With r²SCAN+rVV10, we obtain for tris(acetylacetonato)iridium adsorbed on a full inhibitor layer of (dimethylamino)trimethylsilane (bound by SiMe3(NMe2) → SiC5H14N* + ½ H2; 1.9 per nm²) on bare Ru(0001) surface (slab cell with a surface area of 1.57 nm²) a shortest carbon–hydrogen distance, from the molecule to an inhibitor of 2.58 angstrom, a height of the precursor's Ir relative to the undisturbed layer's topmost non-H atom of 2.4 angstrom and a net Bader charge on the adsorbed molecule of -0.01 e.

Calculations on tricarbonyl(trimethylenemethane)ruthenium adsorbed on a full inhibitor layer of butanoic acid (bound by nPrCOOH → C4H7O2* + ½ H2; 6.1 per nm²) on bare Cu(111) surface (slab cell with a surface area of 1.48 nm²) with r²SCAN+rVV10 yield a shortest carbon–hydrogen distance, from the molecule to an inhibitor of 2.64 angstrom, a height of the precursor's Ru relative to the undisturbed layer's topmost non-H atom of 3.2 angstrom and a net Bader charge on the adsorbed molecule of 0.00 e.

Calculations on dicarbonyl(cyclopentadienyl)(ethyl)ruthenium adsorbed on a full inhibitor layer of aniline (bound by aniline → C6H6N* + ½ H2; 4.5 per nm²) on clean TiN (100) facet (slab cell with a surface area of 1.78 nm²) with r²SCAN+rVV10 yield a shortest carbon–hydrogen distance, from the molecule to an inhibitor of 2.65 angstrom, a height of the precursor's Ru relative to the undisturbed layer's topmost non-H atom of 3.5 angstrom and a net Bader charge on the adsorbed molecule of -0.01 e.

With r²SCAN+rVV10, we obtain for tricarbonyl(trimethylenemethane)ruthenium adsorbed on a full inhibitor layer of phenol (bound by phenol + OH* → C6H5O* + H2O; 4.1 per nm²) on amorphous SiO2 with 4.1 OH/nm² (slab cell with a surface area of 1.45 nm²) (remark: one patch of a glass that a learned potential made; the slab has a lower form) a shortest carbon–hydrogen distance, from the molecule to an inhibitor of 2.65 angstrom, a height of the precursor's Ru relative to the undisturbed layer's topmost non-H atom of 0.7 angstrom and a net Bader charge on the adsorbed molecule of -0.01 e.

With r²SCAN+rVV10, we obtain for tricarbonyl(trimethylenemethane)ruthenium adsorbed on a full inhibitor layer of ethanol (bound by EtOH + OH* → C2H5O* + H2O; 5.7 per nm²) on wurtzite-structure (B4) CoO(0001) with 5.7 bridging OH per nm², standing in for the native oxide of cobalt (slab cell with a surface area of 1.40 nm²) a shortest carbon–hydrogen distance, from the molecule to an inhibitor of 2.75 angstrom, a height of the precursor's Ru relative to the undisturbed layer's topmost non-H atom of 3.0 angstrom and a net Bader charge on the adsorbed molecule of -0.02 e.

With r²SCAN+rVV10, we obtain for bis(ethylcyclopentadienyl)ruthenium adsorbed on a full inhibitor layer of butanethiol (bound by BuSH → C4H9S* + ½ H2; 5.3 per nm²) on W(110) surface covered by half a monolayer of oxygen on triply coordinated sites in a (2×1) pattern (slab cell with a surface area of 1.70 nm²) a shortest carbon–hydrogen distance, from the molecule to an inhibitor of 2.71 angstrom, a height of the precursor's Ru relative to the undisturbed layer's topmost non-H atom of 2.5 angstrom and a net Bader charge on the adsorbed molecule of 0.02 e.